Computed values

| crystal | symmetry | theory | result |
|---|---|---|---|
| GeScGaSe4 | I-4m2, tetragonal | DFT-PBEsol | ΔE_f -0.72 eV per atom |
| Sr2Fe2Zn5F18 | P-1, triclinic | DFT-r2SCAN | maximum local spin moment 3.700 Bohr magnetons |